[r2SCAN meta-GGA] amorphous gallium-zinc oxide (2:1 Ga:Zn), Ga atom (bonded to 5 O; to 4 O without the defect; 3.71 Å from the defect) at interstitial H (charge -1; as H on metal; nearest metals Ga at 1.5 Å, Ga at 2.6 Å, Ga at 2.8 Å, Ga at 3.1 Å and Zn at 3.1 Å) (remark: such values missed their lab check; a learned potential made the glass; usually not the lowest form at this charge; includes a lasting rearrangement of the glass): quadrupole coupling C_Q of ⁷¹Ga = -7.6 MHz, field-gradient asymmetry η = 0.73
[r2SCAN molecular dynamics] bare TiN(111), ending in Ti, recoil ejection of Ti from the surface, PKA: outermost Ti with 3 Ti–N bonds to the surface, E_PKA = 7.34 eV, direction: outward normal, cell: 0.93 nm², temperature: 0 K, one trajectory: gain in potential energy (at 9.78 fs) = 1.03 eV, gain in potential energy (at 21.21 fs) = 2.52 eV, gain in potential energy (at 34.05 fs) = 3.23 eV, gain in potential energy (at 45.49 fs) = 3.51 eV, gain in potential energy (at 60.27 fs) = 4.12 eV, gain in potential energy (at 73.88 fs) = 4.79 eV
[HSE06 hybrid DFT] F_O in a-InGaZnO4 (cooling rate 270 K/ps), O site originally coordinated by Ga (1.80 Å) and two In (2.16, 2.17 Å), EF at the CBM, referenced to ½F2 and ½O2 (remark: a learned potential made the glass; not checked against measurements; one site in one model; includes a lasting rearrangement of the glass): formation energy (charge +1) = -0.78 eV
[HSE06 ΔSCF on r2SCAN+rVV10 geometries] hydroxylated monoclinic HfO2(-111), with 2.3 terminal OH, 2.3 bridging OH and 2.3 H2O per nm², Hf atom (bonded to 4 N, and to O of the surface) of intact adsorbed Hf(NMe2)4, coverage 0.76 per nm² (remark: its lab check passed, but had no case like this; its calibration, in a metal, may not carry over; at best metastable, as a reacted form is lower; a bond of the surface opens; less sure for a transition metal in a compound): core-level Hf 4f7/2 binding energy (from the vacuum level of the adsorbate-free surface, calibrated to one measured line) = 20.22 eV
[r2SCAN on r2SCAN+rVV10 geometries] PSG with a cation fraction P/(P + Si) of 1/9 (model Si32P4O74), reaction P-O + HBr → P-Br + H-O of one molecule with one P-O bond, for one 1.6 Å P–O bond chosen for its low-energy transition state, attacked P coordinated by 4 O, leaving O by 2 P, P–O–P angle 133° (remark: the same calculation in r2SCAN+rVV10 missed its lab check on reaction energies; the glass is a bond-switching model): reaction energy (from the free gas and the empty glass, negative if favourable) = 1.21 eV
[harmonic transition-state theory on r2SCAN+rVV10//rev-vdW-DF2] the reaction SiHCl3* → SiHCl2* + Cl* on Co/Si-terminated CoSi(100) precovered with 8.5 Cl per nm², 1.17 nm² cell (remark: the same calculation in rev-vdW-DF2 missed its lab check on clean surfaces' barriers; the surface itself rearranges; the layer rearranges into a higher form than its reference, and a lower one may exist; the energy of spin polarization is rev-vdW-DF2's; the saddle has no imaginary mode on a rigid slab; the slab's lower magnetic state isn't used): log10 of the backward rate constant in s⁻¹ (300 °C, per site at unit coverages) = 9.2
[CCSD(T)//PBE0-D3(BJ)] the gas-phase reaction CrCp2 + HF → CrCpF + CpH (remark: not checked against measurements; a ground state's spin is unsure; the program warned about an electronic state; the products need a change of spin; the barrier from the reactants' complex may be much higher): activation enthalpy at 298 K (one step, from separated reactants) = 118.2 kJ/mol
[optB88-vdW on rev-vdW-DF2 geometries] bare Pt(111), ordered monolayer of the amine C18H39N (R-NH2 → RNH2*, R = octadecyl), 4.28 molecules per nm², 2 per cell (remark: not checked against measurements; noisy by about 0.05 eV): work function of the uncoated surface = 5.98 eV
[PBEsol on HSE06 geometries] 4H-silicon carbide, Mg_Si–F_i center, 4H polytype, charge +1, spin 1, on the quasi-cubic site of Si, about Cs symmetry, nucleus: C with 3 Si at 1.85 to 1.87 Å and 1 Mg at 2.12 Å, with the most spin, mean of 2 alike: isotropic ¹³C hyperfine coupling a = 16.1 MHz, axial ¹³C hyperfine coupling b (A∥ = a + 2b) = 19.8 MHz, net spin on the atom (in its Voronoi cell) = 0.423 electrons
[binary-encounter-Bethe (BEB) theory on G0W0 levels//ωB97X-D3(BJ)] gaseous Ca(O2CH)2, name: bis(formato)calcium (remark: not checked against measurements): electron-impact ionization rate coefficient (Maxwellian electrons, kT = 2 eV) = 1.7e-16 m³/s, electron-impact ionization rate coefficient (Maxwellian electrons, kT = 3 eV) = 1.7e-15 m³/s, electron-impact ionization rate coefficient (Maxwellian electrons, kT = 5 eV) = 1.3e-14 m³/s, electron-impact ionization rate coefficient (Maxwellian electrons, kT = 10 eV) = 7.5e-14 m³/s
[DFT (PBEsol)] polar orthorhombic (Pca21) Hf0.25Zr0.75O2 with Si on 6.25% of the cation sites, unstressed, one Zr23Hf7Si2O64 special quasi-random structure, single-domain, long axis labelled 1, positive 3 along the polarization relative to the fluorite parent phase (remark: not checked against measurements; a more distorted form of the stress-free polar phase is lower; uncertain, as one strain is very soft): piezoelectric constant d33 = -3.4 pm/V, piezoelectric constant d31 = -5.1 pm/V, piezoelectric constant d32 = -2.0 pm/V, piezoelectric constant d15 = -10.0 pm/V, piezoelectric constant d24 = 14.4 pm/V
[r2SCAN-D4//ωB97X-D3(BJ)] product complex of the gas-phase protolysis NiCp(NO) + HCOOH → Ni(HCOO)(NO) + CpH, total electron spin 0 (remark: not checked against measurements; spin-contaminated): enthalpy at 298 K relative to the separated reactants = 24.5 kJ/mol
[HSE06 on r2SCAN geometries] a-InGaZnO (In:Ga:Zn = 1:1:2), O atom (bonded to 1 In and 2 Ga; 2.93 Å from the defect) at an O vacancy (charge +2; the missing O was bonded to 1 Ga and 3 Zn; nearest metals Zn at 2.2 Å, Zn at 2.3 Å, Zn at 2.3 Å, Ga at 2.7 Å and Zn at 3.2 Å) (remark: such values missed their lab check; a learned potential made the glass): quadrupole coupling C_Q of ¹⁷O = 5.39 MHz
[RPBE//rev-vdW-DF2] NH3(a) → NH2(a) + H(a) on the Ir(211) surface with a preadsorbed fluorine density of 14.6 atoms/nm², cell cross-section 1.09 nm^2 (remark: the layer has a lower arrangement that the search missed; the barrier may be too high, as the path starts above the reactants' lowest state; the surface itself rearranges; the layer rearranges into a higher form than its reference, and a lower one may exist): activation barrier from the adsorbed reactant = 3.69 eV, energy of the transition state relative to the gas-phase reactant = 1.52 eV, energy of the transition state less that on the clean surface, both relative to the gas = 1.48 eV
[rev-vdW-DF2//r2SCAN+rVV10] HBr on (2×2)-reconstructed GaAs(100) terminated in As–S bonded pairs, adsorbed without dissociation, 0.78/nm² (remark: not checked against measurements): adsorption energy (negative if bound) = -0.39 eV
[r2SCAN meta-GGA] a-InGaZnO (In:Ga:Zn = 2:1:2), O atom (bonded to 3 In and 1 Ga; 3.29 Å from the defect) at an O vacancy (charge +2; the missing O was bonded to 2 In and 1 Zn; nearest metals In at 1.7 Å, In at 2.4 Å, Zn at 2.8 Å, Ga at 3.1 Å and Zn at 3.5 Å) (remark: not checked against measurements; a learned potential made the glass; without the cell's charged background, about 0.2 eV higher per unit of positive charge; with the core hole its sign may differ): initial-state O 1s binding-energy shift (relative to its element's mean in the defect-free film) = 0.41 eV, initial-state O 1s binding-energy shift (relative to the same atom without the defect) = 0.28 eV
[r2SCAN+rVV10 with HSE06 band edges] stibnite antimony sulfide (Pnma, No. 62), point defect Y_Sb, 4c site, 5 S neighbors, mean distance 2.70 Å, chemical potentials giving the lowest formation energy: Δμ(Y) = -5.95 eV, Δμ(Sb) = -0.67 eV (elemental references) (remark: a lower state may be missing; not checked against measurements): formation energy with Fermi level at valence band top (charge +2) = -0.42 eV, formation energy with Fermi level at valence band top (charge 0) = 0.32 eV, formation energy with Fermi level at valence band top (charge -2) = 3.20 eV, formation energy with Fermi level in mid gap = 0.32 eV
[RPBE] C54 TiSi2 with Co substituted on Si sites at the (101) twin boundary, A = 0.80 nm² per solute, unit cell set with c > b > a (remark: not checked against measurements): Rice-Wang change in the work of separation per solute atom (negative if embrittling) (solute left where the cleavage finds it) = -0.57 eV
[rev-vdW-DF2//r2SCAN+rVV10] α-cristobalite SiO2(101) with a single-silanol density of 4.9 nm⁻², reaction O-SiH3* + tBuOH → O-SiH2(OtBu)* + H2 (co-reactant's ligand exchange; following O-H* + SiH3(NiPr2) → O-SiH3* + HNiPr2; the grafted Si is bonded to one O of the surface), slab area 1.63 nm² per cell (remark: r2SCAN+rVV10 missed its lab check on barriers; a higher saddle may lie on the way): activation barrier (from the adsorbed state) = 1.53 eV, transition-state energy (relative to the separated reactants) = 0.61 eV, reverse barrier (from the adsorbed products) = 1.99 eV
[HSE06 hybrid DFT] MgO (magnesia), Ga_Mg–H_i center, charge state -1, total spin 1/2, approximate point group C3v (remark: this charge is never the stable one): net spin on all the Ga atoms = 0.41 electrons, net spin on all the H atoms = 0.10 electrons, net spin on all the Mg atoms = 0.07 electrons, net spin on all the O atoms = 0.43 electrons
[rev-vdW-DF2] outward diffusion of F at the Si-terminated PtSi(011) surface, axes b < a < c, the most weakly bound atom of an adsorbed layer of 5.1 F atoms/nm² (4 per cell), with the others left on the surface, from its most stable site 2.37 to 4.73 Å deep to that up to 2.37 Å deep (remark: not checked against measurements): overall barrier (without zero-point energy) = 1.24 eV, zero-point correction to the barrier = -0.02 eV, rate prefactor (300 °C) = 4.7e+12 s⁻¹
[r2SCAN+rVV10//rev-vdW-DF2] the reaction AlCl3* → AlCl2* + Cl* on Al/Ni-terminated NiAl(110) precovered with 8.5 CO per nm², 0.94 nm² cell (remark: the same calculation in rev-vdW-DF2 missed its lab check on clean surfaces' barriers; the barrier may be too high, as the path starts above the reactants' lowest state; the saddle has no imaginary mode on a rigid slab; any barrier to entering the layer is left out): energy of the transition state relative to the gas-phase reactant = -0.26 eV
[HISS] H-decorated V_Si near the Si4O5N2/Si(001) interface, in the silicon, 3.4 Å away from interface 1 (remark: one site in one model; the same calculation in HSE06 missed its lab check): transition level above valence band of Si (+1/0) = 0.21 eV, transition level above valence band of Si (0/-1) = 1.08 eV
[r2SCAN ΔSCF on r2SCAN+rVV10 geometries] hydroxylated hexagonal La2O3(0001) surface at a coverage of 10.0 OH nm⁻², surface O atom (bonded to 5 La; 3.3 Å below the adsorbate-free surface's top heavy atom) beside reacted XeF2 (split into Xe (with no bond to the surface) and 2 × F (on La)), coverage = 0.83/nm2 (remark: its lab check passed, but had no case like this; one of several forms of this termination; the surface is metastable, as it has a lower form; the substrate's O line converged slowly; other products may be lower): initial-state part of the O 1s shift (relative to the substrate's own line) = -0.08 eV
[LAK on r2SCAN geometries] amorphous Ga-Zn oxide (Ga:Zn = 5:1), O atom (bonded to 3 Ga at 1.86 to 1.99 Å), defect-free, quenched sample 5 (remark: such values missed their lab check; a learned potential made the glass): quadrupole coupling C_Q of ¹⁷O = 5.41 MHz
[r2SCAN ΔSCF on r2SCAN+rVV10 geometries] pristine Mo(110), C atom (bonded to 3 H and C; one of 3 alike) of intact adsorbed (3-aminopropyl)triethoxysilane, coverage = 0.65/nm2 (remark: not checked against measurements): initial-state part of the C 1s shift (relative to C bonded to 3 H and C in gaseous APTES, after adding the adsorbate-free surface's work function) = 1.95 eV
[PBE0-D3(BJ)//ωB97X-D3(BJ)] gas-phase dissociative ionization e⁻ + NiH(iPr-amd) → NiH + iPr-amd⁺ (rearranged) + 2 e⁻, iPr-amd: N,N'-diisopropylacetamidinato (remark: not checked against measurements): thermochemical threshold energy at 0 K = 8.60 eV
[optB88-vdW//rev-vdW-DF2] SiH2Cl on nickel-terminated δ-Ni2Si(100) (axes b < a < c) with a pre-existing PF3 coverage of 2.9 per nm², cell cross-section 1.05 nm^2 (remark: the same calculation in rev-vdW-DF2 missed its lab check on clean surfaces; the layer rearranges into a higher form than its reference, and a lower one may exist): formation energy (against SiH4(g), HCl(g) and H2(g)) = -2.32 eV, change in adsorption energy from the clean surface (positive if weaker) = 0.19 eV
[r2SCAN meta-GGA] RhSi (Pnma), Pd on Rh's site, rich limits set by the pure elements or spontaneous vacancies, ignoring other compounds (remark: not checked against measurements): solution energy (Rh-rich, Pd from bulk Pd) = 0.53 eV, solution energy (Si-rich, Pd from bulk Pd) = -1.16 eV
[r2SCAN+rVV10] amorphous AlN, reaction Al-N + CH3OH → Al-OCH3 + H-N of one molecule with one Al-N bond, at one 1.9 Å bond picked for a low transition state, with the attacked Al bonded to 4 N, and the leaving N to 5 Al at angles of 85°, 96°, 104° and 133° to the bond (remark: a learned potential made the glass): theoretical gap of the cell at Γ (before the molecule comes) = 2.61 eV, theoretical gap of the cell at Γ (with the molecule beside it, before it reacts) = 2.74 eV
[LAK on r2SCAN geometries] amorphous indium-zinc oxide (1:2 In:Zn), O atom (bonded to 1 In and 3 Zn at 2.02 to 2.14 Å), no defects, quench #3 (remark: such values missed their lab check; a learned potential made the glass; the sign means little, as η is near 1): quadrupole coupling C_Q of ¹⁷O = 2.97 MHz
[r2SCAN meta-GGA] ordered Mg0.5Zn0.5O (Pmc21, No. 26), point defect Co_Mg, alloy with an ordered atomic arrangement: unpaired electrons (charge +2) = 5, unpaired electrons (charge +1) = 4, unpaired electrons (charge 0) = 3, local moment on the Co atom (charge +2, in its PAW sphere) = 3.13 μB, local moment on the Co atom (charge +1, in its PAW sphere) = 2.97 μB, local moment on the Co atom (charge 0, in its PAW sphere) = 2.62 μB